First-principles data

| formula | symmetry | functional | cell volume per atom [Å3/atom] |
|---|---|---|---|
| TaCd$_{12}$ | Im$\bar{3}$, cubic | DFT-r2SCAN | 22.0 |